{"formula": "yttrium palladium phosphide (Y₂Pd₄P₃)", "sg": "I4̄m2, no. 119", "xc": "r2SCAN meta-GGA", "ρ(300 K) for 8 nm × 8 nm wire (r2SCAN, SOC-corrected where applicable) [μΩ-cm]": 69.0, "electron transport relaxation time τ_tr at 300 K (Drude model, r2SCAN, incl. any SOC correction) [fs]": 8.7, "ρ_ph(77 K) from Ziman's formula (r2SCAN, with any SOC correction) [μΩ-cm]": 14.37, "plasma frequency ω_p (r²SCAN, with any spin-orbit correction) [eV]": 2.88, "temperature coefficient of the phonon-limited resistivity at 300 K (r2SCAN, with any spin-orbit correction) [% per K]": 0.349, "maximum-to-minimum directional resistivity ratio from r2SCAN with any spin-orbit coupling correction": 17.41}
{"formula": "rhodium indium germanide (Rh₂InGe)", "sg": "P2₁/c, no. 14", "xc": "r2SCAN meta-GGA", "ρ(300 K) for 8 nm × 8 nm wire (r2SCAN, SOC-corrected where applicable) [μΩ-cm]": 33.7, "electron transport relaxation time τ_tr at 300 K (Drude model, r2SCAN, incl. any SOC correction) [fs]": 10.4, "ρ_ph(77 K) from Ziman's formula (r2SCAN, with any SOC correction) [μΩ-cm]": 6.43, "plasma frequency ω_p (r²SCAN, with any spin-orbit correction) [eV]": 3.86, "temperature coefficient of the phonon-limited resistivity at 300 K (r2SCAN, with any spin-orbit correction) [% per K]": 0.347, "ρ_max/ρ_min over crystal directions": 3.11}